{"compound": "MnRh", "space_group": "Pm-3m", "system": "+0.8% biaxial strain in the (110) plane", "method": "PBEsol+DMFT", "largest long-lived d-shell local moment in the paramagnetic state [μB]": 3.818, "largest equal-time local magnetic moment of any d shell [μB]": 3.944}
{"compound": "TaMoGe2Si2", "space_group": "Amm2", "method": "PBEsol+DMFT", "largest long-lived d-shell local moment in the paramagnetic state [μB]": 0.108, "largest equal-time local magnetic moment of any d shell [μB]": 1.728, "QP mass enhancement": 1.045}
{"compound": "Co3Y2Ge", "space_group": "R-3m, no. 166", "method": "PBEsol+DMFT", "largest long-lived d-shell local moment in the paramagnetic state [μB]": 0.249, "largest equal-time local magnetic moment of any d shell [μB]": 1.446, "QP mass enhancement": 1.407}
{"compound": "Ag3Pd5", "space_group": "Cmmm, no. 65", "system": "uniaxially strained by -0.8% along [010]", "method": "PBEsol+DMFT", "largest long-lived d-shell local moment in the paramagnetic state [μB]": 0.070, "largest equal-time local magnetic moment of any d shell [μB]": 0.642, "QP mass enhancement": 1.105}